Simulation summary

[HISS+SOC] WOF₃ (space group Cmcm), +0.8% equibiaxial strain in (100): DOS within ~0.2 eV of E_F = 0.171 states/eV per atom
[optB88-vdW] Ca₂CoNiIn₄ (space group Amm2) (remark: doubtful: it includes the strain energy of another functional's geometry): formation enthalpy = -0.32 eV per atom
[rVV10] ZrPt₂S₂Te₄ (space group P3m1) (remark: without LO-TO splitting): top zone-centre optical mode = 277 1/cm
[MACE-MPA-0 (machine-learned potential)] Nb₄W (space group I4/m), +0.75% equibiaxial strain in (001): total energy per atom referenced to zero strain = 1.110 meV/atom, half-trace of the in-plane stress tensor (compression negative) = 1.352 GPa